{"compound": "Al(dmap)Cl2 adsorbed on Al/Ni-terminated NiAl(110)", "system": "dmap: 1-dimethylamino-2-propoxide", "method": "rev-vdW-DF2", "remark": "an adsorbate has partly split", "C–O bond distance in the adsorbate [Å]": 1.45, "Al–N bond distance in the adsorbate [Å]": 2.10, "C–N bond distance in the adsorbate [Å]": 1.49, "max. Al-Cl bond length (adsorbate) [Å]": 2.68}